[PBEsol + Boltzmann transport with a constant mean free path] intermetallic CaTl₃ in Pm3̄m, crystal structure from r2SCAN (remark: the same calculation in r2SCAN missed its lab check): low-field ordinary Hall constant at 295 K (positive if hole-like) = -1.06 ×10⁻¹⁰ m³/C
[LAK on r²SCAN geometries] β-Ga2O3 (C2/m) with Ti on 2.5% of the Ga sites (9.5×10²⁰ cm⁻³), periodic array of neutral dopants, site beside 6 O, at the undoped r2SCAN lattice, no spin-orbit coupling (remark: not checked against measurements; dopant states pin the Fermi level, so the carrier count is an estimate): mean energy of the second-lowest minority-spin Ti d level in the conduction band (above the valence band edge) = 6.02 eV, bottom of the second-lowest minority-spin Ti d level in the conduction band (above the valence band edge) = 5.91 eV, top of the second-lowest minority-spin Ti d level in the conduction band (above the valence band edge) = 6.11 eV, filling of the second-lowest minority-spin Ti d level in the conduction band = 0.0 %, share on Ti of the second-lowest minority-spin Ti d level in the conduction band = 61 %
[DFT (r2SCAN)] amorphous indium zinc oxide with an atomic In:Zn ratio of 1:5, O atom (bonded to 3 Zn; to 4 Zn without the defect; 3.37 Å from the defect) at an O vacancy holding one H (charge -1; as H on metal; the missing O was bonded to 4 Zn; nearest metals Zn at 1.8 Å, Zn at 1.9 Å, Zn at 2.4 Å, Zn at 2.6 Å and Zn at 3.2 Å) (remark: such values missed their lab check; a learned potential made the glass; it may ionize in a larger cell; metals trap two of the electrons, and in HSE06 such forms are almost never as stable as charge +1; the sign means little, as η is near 1): nuclear quadrupole coupling constant C_Q of ¹⁷O = -2.83 MHz, ηQ = 0.96
[rev-vdW-DF2] Si-terminated CoSi₂(111) with one Si atom in the surface plane replaced by Ru, optimized geometry has Ru off its nominal site (remark: this method missed its lab check on pure metals; the thin clean slab is slightly more stable with its upper planes slid): substitution energy of Ru for Si relative to bulk Ru and bulk Si = 0.39 eV, impurity segregation energy, E(this site) − E(same site type 6.1 Å deep) = 0.00 eV
[harmonic transition-state theory on optB88-vdW//rev-vdW-DF2] the reaction Al(CH3CH(CH2)CH3)(acac)* → Al(CH3CH(CH2)CH3)* + acac* on Al/Ir-terminated IrAl(110), acac: acetylacetonate (remark: the same calculation in rev-vdW-DF2 missed its lab check on barriers; the saddle has no imaginary mode on a rigid slab; the surface itself rearranges): 200 °C forward rate constant, log10(k/s⁻¹) = -0.4, 300 °C forward rate constant, log10(k/s⁻¹) = 2.0, 400 °C forward rate constant, log10(k/s⁻¹) = 3.7, log10 kb (s⁻¹ per site, unit coverages) at 300 °C = 9.3
[B2GP-PLYP-D3(BJ)//ωB97X-D3(BJ)] the gas-phase dissociation AuMe3 → AuMe2 + CH3 (remark: not checked against measurements): bond dissociation energy at 0 K = 1.70 eV
[LC-ωPBE-D3(BJ)/SMD//B3LYP-D4] the aqueous cleavage of the Si-N bond of Si(OH)3-N(SiH3)2 (a cluster model of silicon nitride) by HF with H3PO4, 3 further explicit waters, etchant at 1 mol/L, its parts already together, associative path (remark: this method missed its lab check; ωB97M-V's Si-N barriers are far below those from measured etch rates): Gibbs free energy barrier at 25 °C (largest rise from the reactants or any preceding minimum) = 59.3 kJ/mol, log10 of the Eyring rate constant per bond (s⁻¹) at 25 °C and 1 M preassociated etchant = 2.4
[hybrid DFT (HSE06)] beta-Si₃N₄, complex formed by a vacancy on the N sublattice and C incorporated on the N sublattice, charge +1, spin 1/2, on the N site with 3 Si at a mean 1.74 Å and the N site with 3 Si at a mean 1.74 Å, about C1 symmetry, nucleus: N with 3 Si at 1.73 to 1.75 Å, 3.09 Å from the atom with the most spin (remark: this charge is never the stable one): ¹⁴N principal hyperfine coupling constant (smallest in magnitude) = 1.58 MHz, intermediate-magnitude principal value of the ¹⁴N hyperfine tensor = 1.60 MHz, largest-magnitude principal value of the ¹⁴N hyperfine tensor = 5.87 MHz, part of the ¹⁴N hyperfine constant a_iso due to core-electron spin polarization = -1.26 MHz
[transition-state theory on rev-vdW-DF2//r²SCAN+rVV10] amorphous Al₂O₃ surface with an OH density of 7.2 nm⁻², reaction O-H* + PCl3 → O-PCl2* + HCl, surface cell area 1.11 nm², p = 10 Pa (remark: this method missed its lab check on sticking probabilities; a lower path may exist; one patch of a glass that a learned potential made; other bonds change too; the slab has a lower form): log10 kr (reverse reaction, kr in s⁻¹) at 250 °C = -4.6, decadic logarithm of the reaction probability per incident molecule at 250 °C = -7.3
[r²SCAN+rVV10] Si(100)-(2×1), with one H on each dimer atom, etch step (*Si)2(*SiH)SiH + HBr(g) → (*Si)2SiHBr + *SiH2 (HBr breaking the Si-Si dimer bond), 1.18 nm² cell: silicon-bromine distance in the transition-state geometry, for the bond that forms = 3.30 Å, silicon-hydrogen distance in the transition-state geometry, for the bond that forms = 1.72 Å, Br-H separation at the saddle point (bond broken in the reaction) = 2.08 Å, r‡(Si-Si), bond cleaved in the reaction = 2.91 Å, lower bound on the imaginary-mode wavenumber of the transition state = 519 cm-1
[RPBE on r²SCAN geometries] intermetallic NiAl in Pm3̄m, vacancy-assisted Mo migration, substitutional on the Ni site, paired with a Ni vacancy, chemical potentials limited by the elemental phases or spontaneous vacancy formation, competing compounds neglected (remark: the same calculation in r2SCAN missed its lab check; an upper bound; diffusion in real samples may be far faster): activation energy for diffusion including vacancy formation in the nickel-rich limit = 3.36 eV, activation energy for diffusion including vacancy formation in the aluminum-rich limit = 2.32 eV
[ωB97M-V//ωB97X-D3(BJ)] appearance of H⁺ from gaseous GaH(NH₃) under electron impact (co-products: Ga(NH₃) + 2 e⁻) (remark: not checked against measurements): reaction threshold energy from thermochemistry at 0 K = 16.30 eV
[PBEsol + transition-state theory with r²SCAN vibrations] intermetallic Al₂Sc in Fd3̄m, at stoichiometry (remark: the same calculation in r2SCAN missed its lab check on diffusion in compounds; a lower path may exist): Ea(Df.u., 300 °C) for net transport of whole formula units, non-tracer = 3.02 eV, log10 D of whole formula units (D in cm²/s, net transport, not tracer) at 100 °C = -41.5, log10 D of whole formula units (D in cm²/s, net transport, not tracer) at 300 °C = -27.3, log10 D of whole formula units (D in cm²/s, net transport, not tracer) at 400 °C = -23.3
[detailed balance with unit sticking on optB88-vdW//rev-vdW-DF2] NH₃(ads) on RhAl(110) with Al/Rh termination (remark: the same calculation in rev-vdW-DF2 missed its lab check on binding energies): log10 of the rate constant for desorption in s⁻¹ at 200 °C = 7.2, log10 of the rate constant for desorption in s⁻¹ at 300 °C = 8.6, log10 of the rate constant for desorption in s⁻¹ at 400 °C = 9.5
[one-shot HSE06 on r²SCAN+rVV10 orbitals and geometries] freestanding HfO₂ thin film with (111) surfaces and 5 cation layers derived from the cubic P4̄3m structure, at -4.5% biaxial strain, bare, held to its symmetry (remark: not checked against measurements; keeps its phase only while its symmetry is held; the k-mesh can miss a band edge): electron affinity of the P+ face measured from the bulk EC = 2.53 eV, EA (bulk band edge, negative polar face) = 2.16 eV
[r²SCAN + spin-orbit coupling] Mg2Hg in Pnma, r2SCAN structure, axes b < a < c: product of bulk resistivity and electron mean free path for current along a, with constant mean free path = 14.3 ×10⁻¹⁶ Ω m², product of bulk resistivity and electron mean free path for current along b, with constant mean free path = 14.1 ×10⁻¹⁶ Ω m², (ρ₀λ)_c, constant mean free path = 14.2 ×10⁻¹⁶ Ω m², product of bulk resistivity and electron mean free path ρ0λ (constant λ, conductivity averaged over directions) = 14.2 ×10⁻¹⁶ Ω m²
[B3LYP-D4/C-PCM] the first intermediate in the aqueous cleavage of the Si-N bond of Si(CH3)(NH2)2-NHSiH3 (a cluster model of SiCN) by water (helped by H3PO4), 3 further explicit waters, etchant at 1 mol/L, associative path; at this point: adduct: internuclear distance of the scissile Si–N bond to the leaving group = 1.763 Å, silicon–oxygen distance in the new bond = 1.936 Å, entering group–reaction centre–leaving group bond angle = 85 °
[DFT (r2SCAN)] In at the Σ9 (221)[1-10] symmetric tilt grain boundary in bcc Mo, substituting on the most open Mo site, one solute atom per 0.89 nm² (remark: this method missed its lab check): dopant or impurity segregation energy, bulk Mo substitutional site as zero (negative if trapped) = -1.26 eV
[scalar-relativistic CCSD(T)] free pair of neutral nickel and cesium atoms, ΔE = E_pair − ΣE_atom, lowest electronic state identified (remark: not checked against measurements): E_int at R = 1.8 Å = 2.567 eV
[DFT (r2SCAN)] amorphous In-Ga-Zn oxide (In:Ga:Zn = 1:1:2), O atom (neighbours Ga at 1.85 Å (which has 4 O), Zn at 2.05 Å (4 O), Zn at 2.07 Å (5 O), In at 2.23 Å (6 O); 2.41 Å from the defect) at interstitial H (charge 0; as H on metal; nearest metals Zn at 1.7 Å, Ga at 2.0 Å, Zn at 2.3 Å, Ga at 2.5 Å and Ga at 3.4 Å) (remark: a learned potential made the glass; the structure isn't a minimum in HSE06; this form is never the stable one in HSE06): oxygen-17 isotropic hyperfine coupling (HFC) = -32.7 MHz, ¹⁷O hyperfine principal value (smallest in magnitude) = -16.6 MHz, intermediate-magnitude principal value of the ¹⁷O hyperfine tensor = -16.9 MHz, largest-magnitude principal value of the ¹⁷O hyperfine tensor = -64.5 MHz
[LAK on r²SCAN geometries] InGaZnO₄ in the amorphous state, Zn atom (bonded to 3 O; to 4 O without the defect; 1.61 Å from the defect) at an O vacancy (charge 0; the missing O was bonded to 1 In and 3 Zn; nearest metals Zn at 1.6 Å, Zn at 1.8 Å, In at 1.9 Å, Zn at 2.5 Å and Ga at 3.3 Å) (remark: such values missed their lab check; a learned potential made the glass): ⁶⁷Zn quadrupolar coupling constant C_Q = 27.7 MHz
[r²SCAN on r²SCAN+rVV10 geometries] α-cristobalite SiO2(101) with 4.9 single silanols per nm², O atom (in C3H7Cl3MoO; bonded to C and Mo) of the adsorbed product of the step O-MoCl4* + iPrOH → O-MoCl3(OiPr)* + HCl (earlier: MoCl5 binds at O-H and loses Cl as HCl), coverage 0.61 per nm² (remark: the product may have lower forms): Q_Bader of O (ground state) = -0.99 e, final-state Bader charge of O, including the core-hole charge = -0.66 e, gain in QTAIM electron population of the adsorbate due to the core hole (exaggerates the charge transfer) = 0.25
[DFT (r2SCAN)] ZnO (P63mc) with Mg on 6.25% of the Zn sites (2.6×10²¹ cm⁻³), periodic array of neutral dopants, at the undoped r2SCAN lattice, no spin-orbit coupling (remark: the same calculation in HSE06 missed its lab check): calculated energy gap change due to doping, between the band edges of host character = 0.139 eV
[B3LYP-D4/C-PCM] the second intermediate in the aqueous cleavage of the Si-N bond of SiF2-NH in the ring SiF2NH(SiH2NH)2 (a cluster model of silicon nitride) by OH⁻, 3 further explicit waters, etchant at 1 mol/L, associative path; at this point: adduct: internuclear distance of the scissile Si–N bond to the leaving group = 2.021 Å, silicon–oxygen distance in the new bond = 1.640 Å, entering group–reaction centre–leaving group bond angle = 91 °